First-principles data

Calculations on Cu3In (space group Fm-3m) with DFT-r2SCAN yield a volume of 13.8 Å³ per atom.
Calculations on RbGeBr3 (space group Pna21) with r2SCAN+rVV10 yield a pressure coefficient of the mean refractive index of 137.63 10⁻³ per GPa, a max. stress optical coefficient (SOC) of 150.18 per TPa, a max. AOFM for longitudinal acoustic waves of 700.29 10⁻¹⁵ s³/kg and a maximum Brillouin figure of merit n⁷p²/(ρv) of 6817 10⁻⁹ m² s/kg.